Computed values

At the PBE level, AlHfTaO6 [C2/m] shows a volume per atom of 12.7 Å³/atom.

At the r²SCAN level, HfZr4Sb4 [Cmcm] shows a net magnetic moment μ of 0.00 μB per atom.

According to r2SCAN+rVV10, RbGe2Br5 [Ama2] has a density of 4.12 g/cm³, an energy relative to competing phases of 33 meV atom⁻¹ and a cohesive energy Ec of 2.97 eV per atom.

According to PBE, K3NbO4 [I-43m] has a volume per atom of 19.6 Å³/atom.